Calculated properties

According to DFT (PBEsol), Ti4Ni7AgAl4 (space group P-43m) (remark: doubtful) has an alloy formation enthalpy from the Fm-3m parent compounds TiAg2Al and TiNi2Al of 30.10 meV atom⁻¹.